First-principles data

orthorhombic KNaCuAs [Pmma]; HSE06; calculated min. direct gap 1.20 eV
monoclinic Lu7Sc5O18 [Pm]; HSE06; total magnetic moment per atom 0.0 μ_B/atom